First-principles data

Formula & Symmetry & Functional & Optical absorption coefficient for vertical transitions at a wavelength of 589 nm [per μm] \\
\hline
RbAg$_2$CrCl$_8$ & P$\bar{1}$ & r²SCAN+U+rVV10 shifted to the HSE06 gap & 7.9 \\